- NaLi2Cu2S3 (R-3m): r2SCAN, for the best-conducting or the mean polarisation energy of the lowest plasmon for the best-conducting or the mean polarisation 1.88 eV
- Ti2Ag2Al (I4/mmm): r2SCAN, for the best-conducting or the mean polarisation (remark: above a zero of ε1 at 1.46 eV that is too damped to count) energy of the lowest plasmon for the best-conducting or the mean polarisation 12.45 eV
- Sr2Mg15Hg2 (R-3m): r2SCAN, for the best-conducting or the mean polarisation energy of the lowest plasmon for the best-conducting or the mean polarisation 10.11 eV
- BaCu5AgP2 (P4/mmm): r2SCAN+rVV10, for the best-conducting or the mean polarisation energy of the lowest plasmon for the best-conducting or the mean polarisation 12.43 eV